Computed values

- W (space group Im-3m), randomly placed Mo atoms on W sites, 12.0 per 100 lattice sites: PBEsol density of states at the Fermi level 0.46 states/(eV atom)
- Cu (space group Fm-3m), randomly placed Mn atoms on Cu sites, 2.9 per 100 lattice sites, begun with parallel moments: PBEsol (remark: from only two cells) density of states at the Fermi level 0.34 states/(eV atom)
- trigonal Al3Pt2 (space group P-3m1), free-standing (10-10) nanofilm (thickness 1.17 nm), 10 atomic planes thick, aluminum outermost on each side: PBEsol + non-self-consistent spin-orbit coupling on rescaled r2SCAN geometries density of states at the Fermi level 0.156 states/(eV atom)
- trigonal Al3Cu2 (space group P-3m1), isolated [2-1-10] wire in vacuum, 0.47 nm in diameter,, modeled as a periodic Al3Cu2 cell of 5 atoms: RPBE on rescaled r2SCAN geometries (remark: run without spin, though it may be magnetic) density of states at the Fermi level 1.11 states/(eV atom)
- tetragonal AlTi (space group P4/mmm), randomly distributed C interstitials, c = 5.9/100 per lattice site: r2SCAN on PBEsol geometries density of states at the Fermi level 0.71 states/(eV atom)
- cubic CoSi (space group P2_13), random vacancies on the Si sublattice, 12% of Si sites or 6.2 defects per 100 total sites, initial magnetic moments parallel: r2SCAN on PBEsol geometries (remark: not fully relaxed; this functional tends to overestimate metals' moments) density of states at the Fermi level 0.27 states/(eV atom)
- cubic AlNi (space group Pm-3m), randomly distributed Zn_Al substitutional defects, 24% of Al sites, equivalent to 11.8 per 100 total lattice sites: r2SCAN on PBEsol geometries density of states at the Fermi level 0.47 states/(eV atom)
- cubic Ir (space group Fm-3m), randomly distributed S_Ir substitutional defects, c = 2.9/100 per lattice site: r2SCAN on PBEsol geometries (remark: not fully relaxed) density of states at the Fermi level 0.85 states/(eV atom)